Calculated properties

aqueous cleavage of the Si-O bond of Si(OH)3-OCH3 (a cluster model of deposited SiO2) by acid hydrolysis with H3O⁺, 3 extra explicit H2O, [etchant] = 1 M, associative pathway; ωB97M-V/SMD//B3LYP-D4 (remark: this method missed its lab check; probably too high, as the hydronium must stay beside the bond); activation free energy at 25 °C (largest rise from the reactants or any earlier minimum) 67.1 kJ/mol; log10 of the per-bond transition state theory rate in s⁻¹ at 25 °C in 1 M etchant 1.0; log10 of the dilute-limit bimolecular TST rate constant per bond in M⁻¹ s⁻¹ at 25 °C 1.0
the aqueous cleavage of the Si-N bond of Si(NH2)2F-NHSiH3 (a cluster model of silicon nitride) by OH⁻, no further explicit waters, etchant at 1 mol/L, associative path; LC-ωPBE-D3(BJ)/SMD//B3LYP-D4 (remark: this method missed its lab check; with so few waters the separated reactants lie too high, so the etchant seems too reactive; ωB97M-V's Si-N barriers are far below those from measured etch rates); activation free energy at 25 °C (largest rise from the reactants or any earlier minimum) 77.8 kJ/mol; log10 of the per-bond transition state theory rate in s⁻¹ at 25 °C in 1 M etchant -0.8
neutral aqueous hydrolysis of GeH3–SiH3 (a cluster mimicking SiGe) at the Ge–Si bond, direct reaction in pure water with 3 more waters included explicitly, no intermediate adduct; PBE0-D3(BJ)/SMD//B3LYP-D4 (remark: this method missed its lab check; ωB97M-V's barriers for Ge and SiGe are far above those from measured etch rates); activation free energy at 25 °C (largest rise from the reactants or any earlier minimum) 194.1 kJ/mol; log10 of the Eyring rate constant per bond (s⁻¹) in pure water at 25 °C -21.2
aqueous cleavage of the Si-N bond of SiF3-NHSiH3 (a cluster model of silicon nitride) by water (helped by acetic acid), 3 extra explicit H2O, [etchant] = 1 M, associative pathway; PBE0-D3(BJ)/SMD//B3LYP-D4 (remark: this method missed its lab check; ωB97M-V's Si-N barriers are far below those from measured etch rates); activation free energy at 25 °C (largest rise from the reactants or any earlier minimum) 27.6 kJ/mol; log10 of the per-bond transition state theory rate in s⁻¹ at 25 °C in 1 M etchant 8.0
splitting of the silicon model compound Si(SiH3)3-SiH3 at the Si-Si bond by the OH⁻ anion in water, 3 extra explicit H2O, [etchant] = 1 M, associative alternative to the lowest pathway found; ωB97M-V/SMD//B3LYP-D4 (remark: this method missed its lab check); activation free energy at 25 °C (largest rise from the reactants or any earlier minimum) 70.4 kJ/mol
splitting of the silicon model compound SiH2(OH)-SiH2SiH3 at the Si-Si bond by the OH⁻ anion in water, 3 extra explicit H2O, [etchant] = 1 M, associative pathway; LC-ωPBE-D3(BJ)/SMD//B3LYP-D4 (remark: this method missed its lab check); activation free energy at 25 °C (largest rise from the reactants or any earlier minimum) 50.1 kJ/mol; log10 of the per-bond transition state theory rate in s⁻¹ at 25 °C in 1 M etchant 4.0
H3O⁺-promoted acid hydrolysis of the B–O bond of the B(OH)F–OSi(OH)3 cluster in water (model of borosilicate glass), 3 extra explicit H2O, [etchant] = 1 M, associative pathway; LC-ωPBE-D3(BJ)/SMD//B3LYP-D4 (remark: this method missed its lab check; probably too high, as the hydronium must stay beside the bond); activation free energy at 25 °C (largest rise from the reactants or any earlier minimum) 61.0 kJ/mol; log10 of the per-bond transition state theory rate in s⁻¹ at 25 °C in 1 M etchant 2.1
the aqueous cleavage of the Si-C bond of Si(OH)3-CH2SiH3 (a cluster model of SiC or SiCO) by HF, no further explicit waters, etchant at 1 mol/L, an alternative to the lowest path found, direct path with no adduct; ωB97M-V/SMD//B3LYP-D4 (remark: this method missed its lab check); activation free energy at 25 °C (largest rise from the reactants or any earlier minimum) 160.0 kJ/mol
the aqueous cleavage of the Nb-O bond of NbO(OH)2-ONbO(OH)2 (a cluster model of Nb2O5) by OH⁻, 3 further explicit waters, etchant at 1 mol/L, hydrolysis; ωB97M-V/C-PCM//B3LYP-D4 (remark: this method missed its lab check; the metal has fewer neighbors than in many solids, so may react far more easily than its film; the metal may hold too few waters; ωB97M-V's barriers on metals are below measured ones; forms with a further bridge, which can be much lower, were left out); activation free energy at 25 °C (largest rise from the reactants or any earlier minimum) 76.3 kJ/mol; log10 of the per-bond transition state theory rate in s⁻¹ at 25 °C in 1 M etchant -0.6
the aqueous cleavage of the Si-O bond of Si(NH2)2(OH)-OSiH3 (a cluster model of silicon oxynitride) by H3PO4, 3 further explicit waters, etchant at 1 mol/L, associative path; ωB97M-V/C-PCM//B3LYP-D4 (remark: this method missed its lab check; probably overstates the barrier, as another protonated group would leave first; a lower path may exist); activation free energy at 25 °C (largest rise from the reactants or any earlier minimum) 69.1 kJ/mol; log10 of the per-bond transition state theory rate in s⁻¹ at 25 °C in 1 M etchant 0.7
Al–N bond cleavage in Al(OH)2(H2O)-NHAl(OH)2(H2O) (a cluster model of AlN) by HF2⁻ in aqueous solution, 3 added explicit waters, c(etchant) = 1 mol/L, via initial addition of the new group to the metal; PBE0-D3(BJ)/SMD//B3LYP-D4 (remark: this method missed its lab check; the metal has fewer neighbors than in many solids, so may react far more easily than its film; the metal may hold too few waters; ωB97M-V's barriers on metals are below measured ones; forms with a further bridge, which can be much lower, were left out); activation free energy at 25 °C (largest rise from the reactants or any earlier minimum) 43.8 kJ/mol; log10 of the per-bond transition state theory rate in s⁻¹ at 25 °C in 1 M etchant 5.1
aqueous-phase Ge–Cl hydrolysis of Ge(OH)3-Cl by H2O, associative reaction in pure water with 3 more waters included explicitly, alternative to the lowest route found; r²SCAN-D4/SMD//B3LYP-D4 (remark: this method missed its lab check); activation free energy at 25 °C (largest rise from the reactants or any earlier minimum) 19.6 kJ/mol